First-principles data

The band of the Si-O stretch of O bonded to Hf and Si (mixed with the bend of OH bonded to Hf and Si; one mode per cell) at the reacting site after the step O-HfCl2(OH)* + H2O → O-HfCl(OH)2* + HCl (earlier: HfCl4 binds at O-H and loses Cl as HCl, then H2O replaces the grafted group's Cl with OH, releasing HCl) on alpha-cristobalite SiO₂ (101) surface carrying 4.9 × 10¹⁴ single silanols/cm² (1.6 nm² cell) was studied in GGA-PBEsol (remark: not checked against measurements; the product may have lower forms), where its IR intensity per cell with the field normal to the surface equals 2.9 km/mol.
interstitial F at the coincidence interface of tetragonal MoSi2(110) with two sheets of graphene (one solute atom per 0.71 nm², matched at 4:13 surface cells, rotated by 13.9°, graphene strained by 2.1% and 1.8%) was studied in rev-vdW-DF2 (remark: the same calculation in r2SCAN missed its lab check; an idealized interface, with no sites tried inside the graphene), where its Rice–Wang ΔW_sep per solute atom (solute on the graphene fracture surface, < 0 if embrittling) equals 2.27 eV.
Within rev-vdW-DF2, the reaction (CH3)2NNH2* → CH3N(CH2)NH2* + H* on Mo(110) precovered with 5.3 Br per nm² (1.12 nm² cell) (remark: this method missed its lab check on clean surfaces' barriers; any barrier to entering the layer is left out) is found to have a transition-state energy referenced to the vapor-phase reactant of -0.59 eV.
Ru(Me-amd)2(CO)2 adsorbed on Al-terminated RuAl(100) precovered with 2.5 CH3 per nm² (1.61 nm² cell, Me-amd: N,N'-dimethylacetamidinate) was studied in rev-vdW-DF2, where its net Bader charge of the adsorbate equals -2.02 e, its adsorption-induced work function change equals -0.97 eV and its highest-frequency harmonic mode of the adsorbate equals 3093 cm^-1.